{"formula": "orthorhombic GeSiO₄", "sg": "Imm2", "xc": "SevenNet-0+D3(BJ) (machine-learned potential)", "formation energy from the elements [eV per atom]": -2.24}
{"formula": "hexagonal Li₉Pb₄", "sg": "P6₃/mmc", "xc": "PBE", "formation energy from the elements [eV per atom]": -0.31}
{"formula": "trigonal Si₃CGe₂", "sg": "P3m1", "xc": "revTPSS", "remark": "doubtful: it includes the strain energy of another functional's geometry", "formation energy from the elements [eV per atom]": 0.29}
{"formula": "Ge9Si", "sg": "R3m", "xc": "LDA", "formation energy from the elements [eV per atom]": 0.00}
{"formula": "cubic AgP₃", "sg": "Pm3̄m", "xc": "MACE-MPA-0 (machine-learned potential)", "formation energy from the elements [eV per atom]": 0.71, "experiment": "AgP3 (phase not stated): formation enthalpy = -69.49 kJ/mol, or -0.1801 eV/atom"}
{"formula": "tetragonal Ba₂ZrHfO₆", "sg": "P4/mmm", "xc": "PBE", "formation energy from the elements [eV per atom]": -3.34}
{"formula": "orthorhombic VNbO₄", "sg": "Cmmm", "case": "FM ordering", "xc": "PBEsol", "formation energy from the elements [eV per atom]": -2.54}
{"formula": "trigonal Cd₃SSeTe", "sg": "P3m1", "xc": "PBE+D3(BJ)", "remark": "doubtful: it includes the strain energy of another functional's geometry", "formation energy from the elements [eV per atom]": -0.49}
{"formula": "hexagonal B₄N₃As", "sg": "P6̄m2", "xc": "r2SCAN+D3(BJ)", "formation energy from the elements [eV per atom]": 0.18}
{"formula": "trigonal TaVS₂Se₂", "sg": "P3m1", "xc": "vdW-DF2", "remark": "doubtful: it includes the strain energy of another functional's geometry", "formation energy from the elements [eV per atom]": -0.80}
{"formula": "HfNb5N6", "sg": "C2/m", "xc": "LDA", "formation energy from the elements [eV per atom]": -1.59}
{"formula": "orthorhombic Ni₆GeSi₅", "sg": "Pmm2", "xc": "r2SCAN", "remark": "doubtful: it includes the strain energy of another functional's geometry", "formation energy from the elements [eV per atom]": -0.36}
{"formula": "trigonal YIn₂N₃", "sg": "P3̄m1", "xc": "revPBE", "formation energy from the elements [eV per atom]": -0.42}
{"formula": "Y2InN3", "sg": "C2/c", "xc": "MACE-MPA-0+D3(BJ) (machine-learned potential)", "formation energy from the elements [eV per atom]": -1.21}
{"formula": "tetragonal Hf₃NbS₈", "sg": "P4̄m2", "xc": "SevenNet-l3i5 (machine-learned potential)", "formation energy from the elements [eV per atom]": -1.14}
{"formula": "trigonal SnSi₂", "sg": "P3m1", "xc": "LDA", "formation energy from the elements [eV per atom]": 0.16}